DFT results

* the reaction Pt(CH3)2(CO)* → Pt(CH3)(CO)* + CH3* on Pt(111): rev-vdW-DF2 Pt-C distance in the transition state (breaking bond) 2.23 Å, magnitude of the transition state's imaginary frequency (rigid slab) 232 cm-1, net Bader charge on the adsorbate in the transition state 0.04 e, zero-point correction to the forward barrier -0.06 eV